Ca6Si2NF (Fm-3m) / r²SCAN / electron effective mass m*: 0.09 mₑ